PbWO5 (lead tungsten oxide) (space group #8) by HSE => calculated band gap 1.8 eV
NaLiAu2F8 (sodium lithium gold fluoride) (space group #12) by rSCAN => calculated band gap 2.6 eV